First-principles data

Crystal; Space group; Method; Average volume per atom [Å³ per atom]
rhombohedral SnCd4Se4Te; R3m, rhombohedral; DFT-PBEsol; 24.1